Simulation summary

crystal  case  theory  nearest-neighbor distance from the molecule's O to surface Cu [Å]  net Bader charge of the adsorbed molecule [e]
clean (111) facet of Cu  acetone adsorbed, simulation cell cross-section 0.88 nm²  r2SCAN+rVV10  2.12  -0.02